Calculated properties

formula; space group; theory; result
Tl3Se2S; Immm; r2SCAN+rVV10; "spectral width of the hyperbolic regime 0.40 eV; average interband ε₂ between 800 and 2500 nm 6.1"
pyroxene CaZnGe2O6; -; DFT (r2SCAN); "effective electron mass at 14° to the a* axis 0.35 m₀; conduction-band effective mass at 14° from the c axis 0.36 m₀; b-axis electron effective mass 0.38 m₀"